Simulation summary

Sr3Au4In4 (space group Immm, #71) was studied in r2SCAN, where its average volume per atom equals 25.5 Å³ per atom. Within r2SCAN, La2MgAl2 (space group Cmmm) is found to have a La 5d projected DOS at the Fermi level (states/eV per La atom) of 1.64, a La 4f projected DOS at the Fermi level (states/eV per La atom) of 0.10 and an Al 3p projected DOS at the Fermi level (states/eV per Al atom) of 0.58.